| compound | symmetry | system | method | remark | result |
|---|---|---|---|---|---|
| PtSrB | P-6m2 | wavelength: 532, thickness: 10 | PBEsol | - | metric chroma (C*) 7; solar absorptance α_s (flat surface) 41 %; luminous transmittance in daylight (10 nm film) 32 %; width of the photon-energy interval showing hyperbolic behaviour 0.88 eV; difference in %R between polarizations (λ = 532 nm) 27 points |
| Ga4BaB5 | P4/mmm | - | r²SCAN, for the best-conducting or the mean polarisation | - | lowest plasmon resonance energy (max-conductivity or avg. polarization) 15.19 eV |
| Pb2HoSbO6 | P21/c | - | HSE06 | 4f levels left out | calculated electronic band gap 3.77 eV |
| Zn5MgO6 | P3m1 | - | HSE06 | - | calculated electronic band gap 2.77 eV |
| Pb3TeO4I2 | Amm2 | - | r2SCAN | - | net magnetic moment μ 0.00 μ_B/atom |
| Tl2Mg2Ba | I4/mmm | - | r2SCAN | - | net magnetic moment μ 0.00 μ_B/atom |
| NbTe2 | Fd-3m | - | r²SCAN+rVV10, from the optical spectrum | - | intraband plasma frequency 3.00 eV |
| Li6B2H | P-6m2 | - | r2SCAN | - | mass per unit volume 0.84 g cm⁻³; decomposition energy ΔE_d (compound minus competing phases) 74 meV atom⁻¹; cohesive energy (E_coh) 2.83 eV atom⁻¹; DOS at the Fermi level 0.22 per eV per atom |